| Crystal | Space group | Method | Result |
|---|---|---|---|
| Fe10InSn | C2/m | SevenNet-l3i5 (machine-learned potential) | volume 13.2 Å³ per atom |
| AtBr2Cl | Cmc21 | TASK | calculated band gap 1.77 eV |